{"formula": "Hf2ZrNiSi4", "sg": "Pm", "xc": "DFT (r2SCAN)", "average distance from the Zr site to its 8 nearest neighbors [Å]": 2.830}